Calculated properties

Ta8CuN9 (R3m), distant dopant pair by vdW-DF-C09 → electronic DOS in a window of about ±0.4 eV centered on the Fermi energy 0.272 states/eV per atom
TaSn2S4Se2 (P-3m1), Ga substituting for Sn, 1 in 8 by HISS → electronic DOS in a window of about ±0.4 eV centered on the Fermi energy 0.240 states/eV per atom
Nb6MoSn (Pm-3), neutral Nb on the Mo site, 32-atom supercell by PBEsol → electronic DOS in a window of about ±0.4 eV centered on the Fermi energy 0.760 states/eV per atom
Zr3InB (Pm-3m) by PBEsol → electronic DOS in a window of about ±0.4 eV centered on the Fermi energy 0.589 states/eV per atom
D88 Zr5Si3, In dopant on a Zr site (15-fold site), substitution level 1/20 by HSE06 → electronic DOS in a window of about ±0.4 eV centered on the Fermi energy 0.403 states/eV per atom
ZnNiGaO4 (Imma) by AM05 → electronic DOS in a window of about ±0.4 eV centered on the Fermi energy 0.282 states/eV per atom, degree of spin polarisation around E_F 62.78 %, largest local spin magnetic moment μ_spin 0.700 μ_B
TaNiGa (P31m), Sn substituting for Ga, 1 in 9 by r2SCAN+SOC → electronic DOS in a window of about ±0.4 eV centered on the Fermi energy 0.560 states/eV per atom
hcp nickel (P63/mmc), Sn substitutional, substitution level 1/36 by r2SCAN → electronic DOS in a window of about ±0.4 eV centered on the Fermi energy 1.374 states/eV per atom, degree of spin polarisation around E_F -74.78 %, largest local spin magnetic moment μ_spin 0.758 μ_B
Ti3Co2Cu3 (P-62m), Au dopant on a Cu site, substitution level 1/9 by PBEsol → electronic DOS in a window of about ±0.4 eV centered on the Fermi energy 0.707 states/eV per atom
ScNi4Au (F-43m) by HSE06 → electronic DOS in a window of about ±0.4 eV centered on the Fermi energy 0.512 states/eV per atom
AuCu3 (I4/mmm), Cd dopant on a Cu site (site 1 of 2), substitution level 1/24 by r2SCAN → electronic DOS in a window of about ±0.4 eV centered on the Fermi energy 0.284 states/eV per atom
NbWS3Se (P3m1), Sb dopant on a S site (site 2 of 6), substitution level 1/24 by r2SCAN (remark: doubtful: the cells may differ in a second way, such as a distortion that only some of them made, so their differences needn't come from the stated change) → electronic DOS in a window of about ±0.4 eV centered on the Fermi energy 0.438 states/eV per atom
Y6RhZn5 (C2/m), Ga dopant on a Zn site (next to 8 Y and 6 Zn), substitution level 1/15 by r2SCAN+D3(BJ) → electronic DOS in a window of about ±0.4 eV centered on the Fermi energy 0.595 states/eV per atom
Zr2Ta3C5 (C2/m), Ge substituting for C (site 3 of 3), 1 in 15 by PBEsol → electronic DOS in a window of about ±0.4 eV centered on the Fermi energy 0.295 states/eV per atom
Ta4Cr3 (P6/mmm) by MS-B86bl → electronic DOS in a window of about ±0.4 eV centered on the Fermi energy 0.832 states/eV per atom
Ru4Rh5 (I4/mmm), Pd dopant on a Rh site (next to 8 Rh and 4 Ru), substitution level 1/15 by r2SCAN → electronic DOS in a window of about ±0.4 eV centered on the Fermi energy 0.956 states/eV per atom
Hf4RhCu (P4/mmm), neutral Cu vacancy, 24-atom supercell by PBEsol → electronic DOS in a window of about ±0.4 eV centered on the Fermi energy 0.796 states/eV per atom
Ti4Ni2O (Fd-3m), Sn dopant on a Ti site (16-fold site), substitution level 1/16 by PBEsol → electronic DOS in a window of about ±0.4 eV centered on the Fermi energy 1.001 states/eV per atom, degree of spin polarisation around E_F 1.79 %, net spin magnetisation per cell 1.962 μ_B, largest local spin magnetic moment μ_spin 0.237 μ_B
MgZr2Al (I4/mmm), neutral H in an interstitial position, 32-atom supercell by v2-sregTM → electronic DOS in a window of about ±0.4 eV centered on the Fermi energy 0.821 states/eV per atom
Hf5SnSb2 (C2/c), Ge substituting for Sn, 1 in 4 by r2SCAN → electronic DOS in a window of about ±0.4 eV centered on the Fermi energy 0.629 states/eV per atom
Pd6NiCu (P4/mmm) by SOGGA11 → electronic DOS in a window of about ±0.4 eV centered on the Fermi energy 1.454 states/eV per atom, degree of spin polarisation around E_F -23.41 %, largest local spin magnetic moment μ_spin 0.776 μ_B
AuCu4In (F-43m), neutral Au on the In site, 24-atom supercell by TASK → electronic DOS in a window of about ±0.4 eV centered on the Fermi energy 0.296 states/eV per atom
Hf4SnAsN2 (P-6m2) by PBEsol (remark: doubtful) → electronic DOS in a window of about ±0.4 eV centered on the Fermi energy 0.373 states/eV per atom
Sr8Cu7Pd (P-6m2), distant dopant pair by HSEsol → electronic DOS in a window of about ±0.4 eV centered on the Fermi energy 0.489 states/eV per atom
Sb3AsTe3 (C2/m), neutral Te vacancy (site 1 of 3), 42-atom supercell by optPBE-vdW → electronic DOS in a window of about ±0.4 eV centered on the Fermi energy 0.238 states/eV per atom
TiZr8 (P6/mmm) by OFR2 → electronic DOS in a window of about ±0.4 eV centered on the Fermi energy 1.057 states/eV per atom
CsTe2O6 (Fd-3m), neutral Cs vacancy, 36-atom supercell by PBEsol → electronic DOS in a window of about ±0.4 eV centered on the Fermi energy 0.084 states/eV per atom
WRu2Al (Fm-3m), neutral Ru-on-Al antisite, 32-atom cell by AM05 → electronic DOS in a window of about ±0.4 eV centered on the Fermi energy 0.812 states/eV per atom
CrPt6Sb (P4/mmm), neutral Cr on the Sb site, 32-atom supercell by r2SCAN → electronic DOS in a window of about ±0.4 eV centered on the Fermi energy 0.936 states/eV per atom, degree of spin polarisation around E_F 44.60 %, net spin magnetisation per cell 18.04 μ_B, largest local spin magnetic moment μ_spin 3.426 μ_B
Mg4La3Sc (P4/mmm) by HSE06 → electronic DOS in a window of about ±0.4 eV centered on the Fermi energy 0.868 states/eV per atom
Mo3ReS6Te2 (Pmm2), Cl dopant on a S site (site 2 of 3), 16.7% Cl substitution by HSE06+D3(BJ) → electronic DOS in a window of about ±0.4 eV centered on the Fermi energy 0.166 states/eV per atom
La3Ga4Cl (I4/mcm) by PBEsol → electronic DOS in a window of about ±0.4 eV centered on the Fermi energy 0.414 states/eV per atom